| Compound | Symmetry | Theory | Result | measured |
|---|---|---|---|---|
| Hf1 Ir2 Mg1 | #225 | r²SCAN | mass per unit volume 15.25 g/cm³; decomposition energy ΔEd (compound minus competing phases) -87 meV/atom; cohesive energy (E_coh) 6.49 eV/atom; DOS at EF 0.05 per eV per atom | - |
| O4 Sb1 Ta1 | #141 | r2SCAN+rVV10 | mass per unit volume 6.83 g/cm³; decomposition energy ΔEd (compound minus competing phases) 351 meV/atom; cohesive energy (E_coh) 5.87 eV/atom | O4 Sb1 Ta1 (stibiotantalite, Pna21): density 7.583 g/cm³ (synthetic, calculated from X-ray cell) |